Simulation summary

Formula & Symmetry & Theory & Remark & Result \\
\hline
Ca2Ga2Ir & C2/c, monoclinic & DFT-r2SCAN & - & absorption of a small sphere in water (400 to 700 nm) 25 μm²/μm³; absorption of a small sphere in water (700 to 1350 nm) 8.3 μm²/μm³ \\
O12Sr4Ti3Zr & Pmmm, orthorhombic & DFT-r2SCAN & - & field gradient Vzz (Zr) -9.85 ×10²¹ V/m²; field gradient's asymmetry (Zr) 0.14; quadrupole coupling size (Zr) 41.9 MHz; highest NQR line (Zr) 12.5 MHz \\
AlPt4Si3 & Pm, monoclinic & DFT-r2SCAN & metallic, and in good metals electrons carry most of the heat & bulk over shear modulus 2.35; longitudinal sound speed 4.91 km/s; transverse sound speed 2.56 km/s; mean sound speed 2.86 km/s; Debye temperature 344 K; minimum lattice thermal conductivity 0.91 W/(m K) \\
H6Na2RbRh & P-3m1, trigonal & r²SCAN + spin-orbit coupling & - & valence split off energy 0.21 eV; valence spin splitting 0.00 meV; valence spin splitting coefficient α 0.00 eV Å; conduction spin splitting 0.00 meV; conduction spin splitting coefficient α 0.00 eV Å \\
CuGe4O12Yb2 & P-1, triclinic & DFT-r2SCAN & - & electron density of states mass 20 m_e; effective density of conduction states at 300 K 2.2e+21 per cm³; distance to the next conduction band of its spin 0.05 eV; distance to the conduction bottom of the other spin 1.25 eV; hole mass 3.6 m_e; hole density of states mass 3.9 m_e \\
GeS2Se2Sr2 & P21/m, monoclinic & DFT-HSE06 & - & calculated band gap 2.58 eV \\
Sc2Se3 & R-3m, rhombohedral & r²SCAN+rVV10 shifted to the HSE06 gap & - & calculated onset above band gap 0.69 eV; onset of direct absorption at 10 per μm 2.90 eV; direct absorption at 589 nm 0.00 per μm; efficiency of an ideal solar cell 0.5 μm thick by direct absorption 5.8 % \\
CoPS & Pbca & r²SCAN + spin-orbit coupling & - & valence spin splitting 0.00 meV; valence spin splitting coefficient α 0.00 eV Å; conduction spin splitting 0.00 meV; conduction spin splitting coefficient α 0.00 eV Å \\
Ba2Mg4AgGe3 & P-4m2 & DFT-r2SCAN & - & mean Bader charge (Ba) 1.21 e; mean Bader charge (Mg) 1.47 e; mean Bader charge (Ag) -1.14 e; mean Bader charge (Ge) -2.39 e \\
Ir4Nb5Ru & P4/mmm, tetragonal & DFT-r2SCAN & - & mean Bader basin volume (Nb) 12.8 Å³; mean Bader basin volume (Ru) 17.5 Å³; mean Bader basin volume (Ir) 19.2 Å³ \\
CoCuGeNi & F-43m, cubic & DFT-r2SCAN & - & reflectance (450 nm) 41 %; reflectance (550 nm) 54 %; reflectance (633 nm) 55 %; reflectance (650 nm) 57 % \\
Hf2In3Ti3 & Immm, orthorhombic & DFT-r2SCAN & - & elastic constant (C11) 137 GPa; elastic constant (C12) 87.3 GPa; elastic constant (C13) 72.2 GPa; elastic constant (C22) 140 GPa; elastic constant (C23) 79.7 GPa; elastic constant (C33) 165 GPa \\
As2GeLi2 & P21/c, monoclinic & DFT-r2SCAN & - & electrons per atom (filled shells, Ge 4s) 1.3; band centre from the valence band top (filled shells, Ge 4s) -9.28 eV; electrons per atom (filled shells, Ge 4p) 2.5; electrons per atom (filled shells, As 4s) 1.6; band centre from the valence band top (filled shells, As 4s) -10.34 eV; electrons per atom (filled shells, As 4p) 4.0 \\
Ru7Sb6Ti4 & Im-3m, cubic & DFT-r2SCAN & - & states at the Fermi level 0.62 per eV per atom \\
Rb3PuO4 & P2/c & DFT-r2SCAN & - & net magnetic moment 0.00 μB per atom \\
Pd4Sr3Zn4 & I-43m, cubic & DFT-r2SCAN & - & absorption of a small sphere in water (400 to 700 nm) 29 μm²/μm³; absorption of a small sphere in water (700 to 1350 nm) 5.5 μm²/μm³ \\
InSc4 & I4/mmm, tetragonal & DFT-r2SCAN & - & resistivity times mean free path along worst axis 103 ×10⁻¹⁶ Ω m² \\
Ge2O7Ta2 & Cmc21, orthorhombic & DFT-r2SCAN & - & r2SCAN gap without the coupling 2.27 eV \\
C5H12CuN2O4 & P-1 & r²SCAN+rVV10 shifted to the HSE06 gap & - & refractive index at long wavelengths 1.64; electronic permittivity 2.71; refractive index at 589 nm 1.67; birefringence at long wavelengths 0.092; birefringence at 589 nm 0.108; Abbe number 32 \\
PbSr & Cmcm, orthorhombic & DFT-r2SCAN & - & elastic constant (C44) 17.6 GPa; elastic constant (C55) 29.8 GPa; elastic constant (C66) 11.4 GPa \\
C4Fe3NaO12 & R32, rhombohedral & r²SCAN+U & - & plasma frequency 0.38 eV; rms Fermi velocity 0.36 ×10⁵ m/s; resistivity times mean free path 132 ×10⁻¹⁶ Ω m²; lowest plasma frequency 0.23 eV; highest plasma frequency 0.57 eV; resistivity times mean free path along best axis 61.3 ×10⁻¹⁶ Ω m² \\
Sb2Sr2Zn & Cmc21, orthorhombic & r²SCAN+rVV10 & - & elastic constant (C11) 87.2 GPa; elastic constant (C12) 28.6 GPa; elastic constant (C13) 27.4 GPa; elastic constant (C22) 65.6 GPa; elastic constant (C23) 27.2 GPa; elastic constant (C33) 41.3 GPa \\
K2Li2US4 & C2/m & DFT-r2SCAN & - & mean Bader basin volume (K) 22.0 Å³; mean Bader basin volume (Li) 3.4 Å³; mean Bader basin volume (U) 19.7 Å³; mean Bader basin volume (S) 35.1 Å³ \\
ZrTaCo2 & Amm2 & DFT-r2SCAN & - & sizes of spin moments (with spin-orbit coupling, Co) 0.80 μB; net spin moment (with spin-orbit coupling) 0.08 μB per formula unit \\